Computed values

crystal  symmetry  system  functional  remark  result
Ti2MoGe2Si4  C222  (001) surface, 13.1 Å film  HSE06 hybrid DFT  -  D(E) averaged from about 0.2 eV below to about 0.2 eV above E$_{F}$ 0.511 states/eV per atom
AgVF$_{6}$ (1 0 0)  C2/m, monoclinic  11.8 Å thick  HSEsol+SOC  -  electron affinity 6.47 eV
VMo$_{3}$B$_{4}$  Pm, monoclinic  -  DFT (PBEsol)  -  longitudinal sound speed in the polycrystalline material 8.369 km/s; aggregate shear-wave velocity V$_{S}$ 4.770 km/s; Debye temperature from elastic constants 735.5 K
MnCoAl$_{12}$  Amm2, orthorhombic  -  optB88-vdW  -  D(E) averaged from about 0.4 eV below to about 0.4 eV above E$_{F}$ 0.344 states/eV per atom
Ca$_{3}$Pt$_{4}$Si$_{2}$  C2/m, monoclinic  -  DFT (PBEsol)  without LO-TO splitting  highest Γ-point phonon frequency 369 cm⁻¹
PdCuGaO$_{4}$  Imma, orthorhombic  point defect $\mathrm{V_{Cu}}^{0}$, 28-atom supercell, referenced to the pure elements  DFT-LDA  doubtful: it includes the strain energy of another functional's geometry  E$_{form}$ 2.01 eV
Cu$_{4}$HfZrSe$_{6}$  Pm, monoclinic  -  r²SCAN+D3(BJ)  doubtful  directionally averaged hole effective mass (harmonic mean) 0.768 m_0
Ba$_{4}$Zn$_{2}$In (0001)  R$\bar{3}$m, rhombohedral  9.3 Å thick  HISS  -  D(E) averaged from about 0.2 eV below to about 0.2 eV above E$_{F}$ 0.695 states/eV per atom
TlGeI$_{3}$ (0 1 0)  Pnma, orthorhombic  8.6 Å thick  PET-OMat-S (machine-learned potential)  -  surface energy γ 0.07 J m⁻²
Cs$_{4}$AgI$_{3}$  Cmmm, orthorhombic  point defect $\mathrm{Hg_{Ag}}$, substitution level 1/4  DFT (PBEsol)  doubtful  theoretical largest energy gap near the Fermi level 1.780 eV
TiAu2Al  Fm-3m  (110) surface, 4.5 Å film  HSE06 hybrid DFT  -  theoretical band gap 0.00 eV
ScPdNi$_{4}$  F$\bar{4}$3m, cubic  -  TM  -  D(E) averaged from about 0.4 eV below to about 0.4 eV above E$_{F}$ 1.248 states/eV per atom
Mg$_{4}$Sc$_{5}$Ni  P4/mmm, tetragonal  point defect $\mathrm{Cd_{Mg}}$ (site 1 of 2), Cd doping level: 12.5%  DFT (PBEsol)  doubtful: a missing or small moment may come from starting with too little spin, or none  degree of spin polarisation around E$_{F}$ 0.73 %; cell spin magnetic moment 0.142 μB; maximum spin magnetic moment on a single atom 0.067 μB
MoGaO3  C2/c  -  HSE06 hybrid DFT  not the ground state; doubtful: the run may have ended in a false, metastable or unconverged electronic or spin state  total magnetic moment per atom 0.40 μB/atom
Ta$_{4}$V$_{2}$Si$_{5}$  C2/c, monoclinic  point defect $\mathrm{Ge_{Si}}$ (next to 3 Si, 5 Ta and 2 V), substitution level 1/20  r²SCAN+SOC  -  D(E) averaged from about 0.4 eV below to about 0.4 eV above E$_{F}$ 0.506 states/eV per atom
NaAuC$_{2}$  P$\bar{6}$m2, hexagonal  -  DFT (PBEsol)  -  mean atomic volume 21.6 Å³ per atom
SnZnCrSe$_{4}$  Imma, orthorhombic  point defect $\mathrm{Ge_{Sn}}$, substitution level 1/4  r2SCAN meta-GGA  -  substitution energy 0.30 eV
Ti$_{5}$WMn$_{4}$  P4/mmm, tetragonal  point defect $\mathrm{V_{Ti}}^{0}$ (8-fold site), 40-atom supercell, referenced to the pure elements  r2SCAN meta-GGA  doubtful: the cells may be in different spin or electronic states, so their differences needn't come from the stated change  E$_{form}$ 1.16 eV
eta-AuSn$_{4}$ (0 0 1)  Ccce, orthorhombic  6.5 Å thick  optB88-vdW  -  work function Φ 4.20 eV
AuIn$_{2}$  Fm$\bar{3}$m, cubic  point defect $\mathrm{Mg_{Au}}$, substitution level 1/8  DFT (PBEsol)  -  D(E) averaged from about 0.4 eV below to about 0.4 eV above E$_{F}$ 0.345 states/eV per atom
Sr$_{3}$Pd$_{4}$Bi$_{2}$Sb$_{2}$  P$\bar{3}$m1, trigonal  point defect $\mathrm{Sn_{Sb}}$, Sn doping level: 25%  DFT (PBEsol)  -  D(E) averaged from about 0.4 eV below to about 0.4 eV above E$_{F}$ 0.447 states/eV per atom
TaRh2Ga  P4/mmm  neutral Rh vacancy, 32-atom cell  r2SCAN meta-GGA  -  displacement d$_{max}$ of the most displaced host atom 0.140 Å
CaPd$_{2}$SiP  I4mm, tetragonal  -  DFT (PBEsol)  without LO-TO splitting  highest Γ-point phonon frequency 434 cm⁻¹
Mg$_{2}$ZrO$_{4}$ (0 1 0)  C2/m, monoclinic  8.3 Å thick  r2SCAN meta-GGA  -  surface energy γ 1.59 J m⁻²
PtNiCu$_{2}$Al$_{6}$  P3m1, trigonal  point defect $\mathrm{V_{Al}}^{0}$ (site 3 of 6), 30-atom supercell, referenced to the pure elements  HSE06 hybrid DFT  doubtful: it includes the strain energy of another functional's geometry  E$_{form}$ 1.82 eV
monoclinic Rb3KZn2Ge2  Pm, monoclinic  -  r2SCAN meta-GGA  -  a 6.594 Å; b-axis lattice constant 6.307 Å; lattice parameter c 6.823 Å
Ba$_{2}$ZnAl$_{7}$  P$\bar{4}$m2, tetragonal  point defect $\mathrm{Sr_{Ba}}$, substitution level 1/8  DFT (PBEsol)  -  substitution energy 0.10 eV
CuNi$_{3}$V$_{4}$O$_{14}$  P1, triclinic  -  r2SCAN meta-GGA  -  theoretical band gap 0.99 eV
Pb$_{3}$Cd$_{3}$S$_{4}$Se$_{2}$  Cm, monoclinic  point defect $\mathrm{In_{Cd}}$ (next to 4 S), substitution level 1/9  HSE06 hybrid DFT  -  theoretical largest energy gap near the Fermi level 1.018 eV; theoretical occupied-unoccupied gap 0.000 eV
KRhTe$_{2}$ (10$\bar{1}$0)  P$\bar{3}$m1, trigonal  17.7 Å thick  HSE06 hybrid DFT  -  theoretical band gap 0.75 eV
ZrRhPdAl (1 0 0)  I$\bar{4}$m2, tetragonal  6.2 Å thick  AM05  -  work function Φ 3.56 eV
Ba$_{4}$Au$_{3}$  P$\bar{1}$, triclinic  point defect $\mathrm{La_{Ba}}$ (5-fold site), substitution level 1/20  HSE06 hybrid DFT  -  D(E) averaged from about 0.4 eV below to about 0.4 eV above E$_{F}$ 0.625 states/eV per atom